tetragonal Ag5 Al2 in I4/mmm, (110) face, 6.5 Å thick film
functional: GGA-PBEsol
work function: 4.4 eV

orthorhombic C1 V3 in Cmcm, (010) face, 12.6 Å thick film
functional: HISS
work function: 4.1 eV

tetragonal La2 S2 Sc1 Te2 in I4/mmm, (100) face, 11.9 Å thick film
functional: r²SCAN
work function: 3.1 eV

V2CrMn in Fm-3m, (110) surface, 6.1 Å film
functional: GGA-PBEsol
work function: 4.9 eV

Ca1 Ir1 Sn1, (100)-oriented slab, film thickness ~11 Å, plane indexed on the ordered lattice
functional: GGA-PBEsol
work function: 3.5 eV

tetragonal Ge2 Ir2 La1 in P4/nmm, (100) face, 8.5 Å thick film
functional: HSE
work function: 4.0 eV

orthorhombic Ag2 Ca1 Mg5 in Immm, (010) face, 13.0 Å thick film
functional: r²SCAN
work function: 3.4 eV

tetragonal Mg4 Sb1 Sn1 in P4/mmm, (101) face, 11.8 Å thick film
functional: r²SCAN
work function: 2.7 eV

tetragonal B1 C1 Cu1 Y1 in P4/nmm, (100) face, 7.1 Å thick film
functional: HISS
work function: 3.2 eV

IrCo in P-6m2, (11-20) surface, 5.3 Å film
functional: r²SCAN
work function: 5.0 eV

PdPtSb2 in P-3m1, (10-10) surface, 14.3 Å film
functional: r²SCAN+SOC
work function: 4.7 eV

CuZn3Ga in Cmcm, (010) surface, 11.5 Å film
functional: r²SCAN
work function: 4.1 eV